Calculated properties

## oxidative attack of aqueous HO2⁻ on the Si–Ge bond of the SiH3–GeH3 cluster model of SiGe, 3 extra explicit H2O, [etchant] = 1 M, multistep oxidation pathway
PBE0-D3(BJ)/SMD//B3LYP-D4 results
remark: this method missed its lab check
Gibbs energy change ΔG for forming the prereaction complex from the separated reactants at 25 °C: 18.6 kJ mol⁻¹
ΔG of TS1 for Si-O bond formation at 25 °C with respect to the separate reactants: 36.1 kJ mol⁻¹
ΔG(INT) vs. separated reactants (adduct, 25 °C): 15.1 kJ mol⁻¹
Gibbs free energy of TS2 (Ge–O bond formation, Si–Ge and O–O bond cleavage) relative to the separated reactants at 25 °C: 42.1 kJ mol⁻¹
ΔG of the product complex vs. separated reactants (25 °C): -406.3 kJ mol⁻¹

## the gas-phase reaction LaBr3 → LaBr2 + Br
PBE0-D3(BJ) results
remark: not checked against measurements
bond dissociation energy at 298 K (as an enthalpy): 449.8 kJ mol⁻¹
entropy change of the reaction at 298 K and 1 bar: 132 J/(mol K)

## gas-phase dissociative ionization e⁻ + SiPh(OMe) → Si(OMe) + Ph⁺ + 2 e⁻
r2SCAN-D4//ωB97X-D3(BJ) results
remark: not checked against measurements
reaction threshold energy from thermochemistry at 0 K: 11.67 eV

## tetragonal tungsten disilicide (I4/mmm), free-standing [001] nanowire (d = 1.28 nm), 75 atoms per unit cell, composition W25Si50
r2SCAN results
remark: not checked against measurements
excess energy with respect to bulk at 0 K: 0.668 eV atom⁻¹
energy relative to bulk, normalised to the nominal surface area (T = 0 K): 2.55 J m-2